First-principles data

C interstitial near the nitrided SiO₂/4H-SiC interface on the polar (0001) and (000-1) faces, 0.6 Å into the amorphous SiO2 from interface 2, the C face, (000-1), of 4H-SiC against nitrided SiO2, bonded to 1 C + 3 Si at charge +2, bonded to 1 C + 2 Si at charge -4 | HSE06 (remark: one site in one model; its depth differs with its charge) | net spin polarization N↑ − N↓ in charge state +1: 1 μB | shortest bond length of the C atom, to C, charge state +1: 1.369 Å | net atomic charge on the C atom from IAO population analysis, charge state +1: -0.76 e | largest Hirshfeld-projected spin on any one atom, an C atom, charge state +1: 0.57 μB